## Cr3F7 (space group P-1)
r²SCAN+U results
maximum on-site magnetic moment: 2.92 Bohr magnetons
magnetization: 0.00 T
energetic preference for ferromagnetism over the lowest-lying alternative ordering: -77 meV per magnetic atom

## Dy4Ir7Sb6 (space group Im-3m)
DFT (PBE) results
mean atomic volume: 20 A^3/atom

## RbMnTi2O6 (space group Immm)
DFT (r2SCAN) results
net magnetization: 0.0 Bohr magnetons per atom

## CsMnCl3 (space group Pm-3m)
r²SCAN+U+rVV10 results
calculated electronic band gap: 4.6 eV

## vacancy-ordered double perovskite cesium hafnium iodide
Slack's formula on r²SCAN+rVV10's elastic constants results
lattice thermal conductivity at 300 K from the Slack model: 0.7 W/m-K

## Ba2LaVO6 (space group Cmc21)
DFT (PBE) results
calculated electronic band gap: 2.9 eV

## BaSr2Hf2O7 (space group I4/mmm)
PBE0 results
calculated electronic band gap: 5.9 eV

## Ba3La4O9 (space group R3)
hybrid DFT (HSE06) results
calculated Eg^dir: 4.38 eV

## Cs2Zn3SnSb4 (space group P-6m2)
DFT (r2SCAN) results
mean atomic volume: 41 A^3/atom

## TlAlSe2 (space group I4/mcm)
HSEsol results
mean atomic volume: 25 A^3/atom

## Th2PtSi3 (space group C2221)
DFT (r2SCAN) results
E_form: -1.0 eV per atom

## Li3CoS4 (space group P-43m)
r²SCAN+rVV10 results
net magnetization: 0.0 Bohr magnetons per atom

## K2CoO3 (space group Cmcm)
r²SCAN+rVV10 results
mass density: 3.51 g/cm3
energy relative to competing phases: 32 meV atom⁻¹
atomisation energy per atom: 4.06 eV per atom

## CsCl (space group Cmmm)
DFT (PBE) results
calculated electronic band gap: 4.4 eV
expt.: CsCl (CsCl type, Pm-3m): band gap 8.3 eV (mostly low-temperature values)

## CsMg4Sb3 (space group P4/mmm)
DFT (PBE) results
mass density: 3.75 g/cm3
atomisation energy per atom: 2.36 eV per atom

## Ca3LaBi3 (space group R3c)
r²SCAN+rVV10 results
mean atomic volume: 33 A^3/atom